crystal & case & theory & remark & segregation energy from the film center, negative if favorable [eV per Ta] \\
\hline
freestanding (100)-oriented ZrO$_2$ thin film 6 cation layers thick, cut from the ferroelectric orthorhombic Pca2_1 phase & P ∥ c, bare 1×2 slab cell, 1 Ta-for-Zr and 1 N-for-O substitutions per 51 Å², dopants in the top cation layer & PBEsol on r²SCAN+rVV10 geometries & the same calculation in r2SCAN+rVV10 missed its lab check; the doped film is only metastable with the dopants in the middle & -0.569 \\
a free-standing (101) film of 6 cation layers cut from anatase (I41/amd) TiO2 & 2×1 cell, bare, doped with 1 Ta for Ti and 1 N for O per 39 Å² cell, dopants in the outermost cation layer & PBEsol on r²SCAN+rVV10 geometries & the same calculation in r2SCAN+rVV10 missed its lab check & -0.276 \\